Computed values

Formula  Space group  Case  Functional  Result
RbBC  P63/mmc  -  r2SCAN+D3(BJ)  formation energy from the elements 0.32 eV per atom
Cs4Sr4AsPBi2  I4mm  -  evGW0@r2SCAN  calculated smallest valence-to-conduction band gap at the same k-point 1.904 eV
IrPdCuGa  F-43m  -  DFT (LDA)  near-Fermi-level density of states (DOS, window half-width ≈ 0.2 eV) 0.340 states/eV per atom; average band velocity magnitude at EF 5.786 10⁵ m/s
ordered Sn0.25Si0.25Ge0.5  R3m  (0001)-plane biaxial strain: -3%  GFN1-xTB (tight binding)  mean atomic volume 24.4 Å³ per atom
MoSi2-type Ti2Pd  I4/mmm  (100)-plane biaxial strain: -1.5%  DFT (r2SCAN)  lowest zone-centre optic mode frequency (negative when imaginary) 155.6 cm-1
Sr4TeSI2  P2/m  -  hybrid DFT (HSE06)  lowest zone-centre optic mode frequency (negative when imaginary) 51.00 cm-1
KAlO3  P4mm  -  r2SCAN-L  mean atomic volume 13.8 Å³ per atom
Mg2Rh4GaSi  P4/mmm  -  DFT-PBEsol  elastic tensor component C33 310.0 GPa; elastic tensor component C44 95.02 GPa; Poisson's ratio νH in the Hill approximation 0.282; longitudinal sound velocity vl (polycrystalline) 6.038 km s⁻¹; shear sound speed (polycrystalline) 3.329 km s⁻¹; θD from the mean sound velocity 465.1 K